{"compound": "Hg3BeS4 (102)", "space_group": "I-42m, tetragonal", "method": "r2SCAN", "surface energy per unit area [J m⁻²]": 0.29}
{"compound": "Sm3TiSb5 (11-20)", "space_group": "P63/mcm, hexagonal", "method": "PBEsol", "surface energy per unit area [J m⁻²]": 0.77}